Computed values

LaScTiIr₂ [I4̄m2, no. 119] by DFT (r2SCAN) → unscreened plasma energy of free electrons 2.49 eV, least unscreened plasma energy over polarisations 2.39 eV, lowest plasmon 11.70 eV, sunlight absorbed by an opaque piece 45 %, daylight through a 10 nm film 24 %, width of hyperbolic range 0.00 eV
Sr₂IrAgC [P4/mmm, no. 123] by DFT (r2SCAN) → wavelength (dip in reflectance) 390 nm, reflectance (dip in reflectance) 37 %
Cs3CuBr5 [I422] by r2SCAN+U+rVV10 → magnetisation 0.034 T
Na₂Rh₂GeSe₆ [C2/m, no. 12] by DFT (r2SCAN) → volume 22.4 Å³ per atom
CaHPO₄·2H₂O [Cc, no. 9] by r2SCAN+rVV10 → mean electron mass 0.51 electron masses
SmVO4 [I41/a] by DFT (r2SCAN) → distance to the next valence band 0.00 eV
Ag₂PdSnF₈ [P1̄, no. 2] by r2SCAN + SOC → valence spin splitting 0.00 meV, valence spin splitting coefficient α 0.00 eV Å, conduction spin splitting 0.00 meV, conduction spin splitting coefficient α 0.00 eV Å
Rb₂PrCl₅ [Pnma, no. 62] by r2SCAN+rVV10 shifted to the HSE06 gap (remark: 4f levels left out) → onset of direct absorption at 1 per μm 6.25 eV, calculated onset above band gap 0.09 eV, onset of direct absorption at 10 per μm 6.35 eV, direct absorption at 589 nm 0.00 per μm, efficiency of an ideal solar cell 0.5 μm thick by direct absorption 0.0 %
ScRhPdGa [I4̄m2, no. 119] by DFT (r2SCAN) → energy of formation -0.93 eV per atom
TiNbB4 [P6/mmm] by DFT (r2SCAN) → energy of formation -0.95 eV per atom
SrGeO3 [R-3] by r2SCAN shifted to the HSE06 gap → onset of direct absorption at 1 per μm 5.86 eV, calculated onset above band gap 0.57 eV, onset of direct absorption at 10 per μm 6.23 eV, direct absorption at 589 nm 0.00 per μm, efficiency of an ideal solar cell 0.5 μm thick by direct absorption 0.0 %
WPt6Cu [P4/mmm] by DFT (r2SCAN) → resistivity times mean free path along worst axis 16.9 ×10⁻¹⁶ Ω m²
YPdGa₂ [Cmcm, no. 63] by DFT (r2SCAN) → states at the Fermi level 0.38 per eV per atom
Pd3AuTe8 [C2/m] by r2SCAN+rVV10 → interband ε2 (0.5 eV) 101, interband ε2 (0.75 eV) 65, interband ε2 (1 eV) 54, interband ε2 (1.25 eV) 52, interband ε2 (1.5 eV) 44, interband ε2 (2 eV) 17
Mn₂Ti₃W(PO₄)₆ [R3, no. 146] by r2SCAN+U → log moment slope with log volume 0.11, hydrostatic bulk modulus 127 GPa
Rb2MgPo2 [Ibam] by r2SCAN+rVV10 → mean Bader charge (Rb) 0.77 e, mean Bader charge (Mg) 1.55 e, mean Bader charge (Po) -1.55 e